When a Ti–Zr defect pair (Ti_Al–Zr_Al) in wurtzite AlN (charge -1, spin 1/2, about Cs symmetry, nucleus: Al with 4 N at 1.85 to 1.91 Å, 4.08 Å from the atom with the most spin, mean of 2 alike) is calculated with PBEsol on HSE06 geometries (remark: the ground state is unsure), the e²qQ/h of ²⁷Al is -2.35 MHz and the local spin population from Voronoi analysis is 0.024 electrons. When a C–C defect pair (C_O–C_O) in α-Al2O3 (space group R-3c) (charge 0, spin 1, about C1 symmetry, nucleus: Al with 5 O at 1.86 to 2.02 Å and 1 C at 2.05 Å, 2.95 Å from the atom with the most spin) is calculated with hybrid DFT (HSE06), the e²qQ/h of ²⁷Al is -5.04 MHz, the quadrupole asymmetry parameter is 0.72, the local spin population from Voronoi analysis is 0.080 electrons, the spin-up minus spin-down s occupation in the atom's PAW sphere is 0.021 electrons, the local p-channel spin population (PAW-sphere projection) is 0.028 electrons and the d-orbital spin population in the atom's PAW sphere is 0.012 electrons.